According to r²SCAN, trigonal Sc$_2$Mg$_2$N (scandium magnesium nitride) in P$\bar{3}$m1 has a heat of formation of -0.86 eV per atom.